Computed values

When a free-standing (001) slab of monoclinic (P21/c) HfO$_{2}$ with 6 cation layers (2×1 cell, bare, 2 Dy_Hf + 1 V_O per 53 Å² cell, dopants in the second cation layer) is calculated with r²SCAN+rVV10 (remark: this method missed its lab check; includes a lasting rearrangement of the host), the E$_{seg}$ of Dy from mid-film, negative = favorable is -0.344 eV per Dy.